{"compound": "tetragonal Zr3HfO8", "space_group": "P-4m2", "system": "+1.2% uniaxial strain along [001]", "method": "DFT-PBE", "conduction-band effective mass [mₑ]": 0.93}
{"compound": "orthorhombic TiHfSr2O6", "space_group": "Amm2", "method": "DFT-PBE", "conduction-band effective mass [mₑ]": 1.92}
{"compound": "rhombohedral AlCuC2O6", "space_group": "R-3", "method": "DFT (r2SCAN)", "conduction-band effective mass [mₑ]": 1.18}
{"compound": "monoclinic Ga4As3P", "space_group": "Cm", "system": "-2% biaxial strain in the (001) plane", "experimental value": "GaP0.25As0.75 (alloy, F-43m): electron mass = 0.15 m_e (5.7e+18 carriers per cm³, 300 K, n-type, reflectivity and Faraday rotation)", "method": "DFT (LDA)", "conduction-band effective mass [mₑ]": 0.13}
{"compound": "3C-SiC", "space_group": "F-43m", "system": "-1% uniaxial strain along [001]", "experimental value": "unstrained SiC (zincblende, F-43m): electron mass = 0.31 m_e", "method": "PBE+D3(BJ)", "remark": "doubtful: the result may have an error that comes from the set-up or the analysis", "conduction-band effective mass [mₑ]": 0.30}
{"compound": "Y2GeSiO7", "space_group": "Cm", "system": "-1% biaxial strain in the (010) plane", "method": "DFT-PBE", "conduction-band effective mass [mₑ]": 0.49}
{"compound": "rhombohedral Hg3Cd5S7Se", "space_group": "R3m", "method": "LAK", "conduction-band effective mass [mₑ]": 0.10}
{"compound": "monoclinic GaIn3P4", "space_group": "Cm", "system": "+0.75% biaxial strain in the (001) plane", "method": "DFT (r2SCAN)", "conduction-band effective mass [mₑ]": 0.08}
{"compound": "tetragonal SnCs2ICl5", "space_group": "I4mm", "method": "GLLB-SC", "conduction-band effective mass [mₑ]": 0.68}
{"compound": "GaAlB2N4", "space_group": "Pm", "method": "DFT-PBE", "remark": "doubtful", "conduction-band effective mass [mₑ]": 0.50}
{"compound": "bronze-phase TiO2", "system": "+1.2% uniaxial strain along [001]", "experimental value": "unstrained TiO2 (anatase, I41/amd): electron mass = 1 m_e (single crystal)", "method": "DFT-PBE", "conduction-band effective mass [mₑ]": 1.94}
{"compound": "Ba2HfZrO6", "space_group": "P4/mmm", "method": "SCAN", "conduction-band effective mass [mₑ]": 0.52}